First-principles data

According to OFR2, Cr5Te6Se2 in C2/m, #12 has a density of states within about 0.4 eV of the Fermi level of 0.353 states/eV per atom, a spin polarisation near the Fermi level of 70.89 % and a largest spin moment on one atom of 3.075 μB.
According to r²SCAN, Co4IrTi in F-43m, #216 (+2.4% uniaxial deformation along [001], cell otherwise fixed) (remark: doubtful) has a net moment of 1.2 μB/atom.
At the M06-HF level, InRbI4O12 in C2, #5 (+1% biaxial strain in (001), no Poisson relaxation) shows a theoretical smallest direct gap of 11.08 eV.
According to TASK, Al3B2P5 in I-4m2, #119 (at the lattice parameters of Al3B2As5) has a mean electron mass of 0.35 m_e.
According to r²SCAN+D3(BJ), Au2GeSe3 in Cc, #9 (remark: doubtful: it includes the strain energy of another functional's geometry) has an energy of formation of -0.1 eV/atom.
According to MACE-MPA-0 (machine-learned potential), Ni2CoCuSn4 in P-3m1 has a shear modulus (Hill average) of 39.44 GPa, a Young's modulus (Hill average) of 104.7 GPa, an elastic constant C11 of 142.1 GPa, an elastic constant C12 of 90.41 GPa, an elastic constant C13 of 72.68 GPa and an elastic constant C33 of 153.4 GPa.
At the mBJ level, Sc3LaO6 in Imm2, #44 (+1% biaxial strain parallel to (010)) shows a hole mass (harmonic mean over directions) of 1.443 m_e.
According to GGA-PBEsol, cubic InSc3 has an energy of formation of -0.3 eV/atom.